Computed values

crystal & symmetry & functional & elastic tensor component C44 [GPa] & ν (Hill average) & longitudinal sound speed in the polycrystalline material [km s⁻¹] & polycrystalline transverse sound velocity [km s⁻¹] & Debye characteristic temperature from elastic data [K] \\
\hline
tetragonal Ir3Ni2 & I4/mmm & PET-OMat-S (machine-learned potential) & 184.7 & 0.279 & 5.126 & 2.837 & 399.1 \\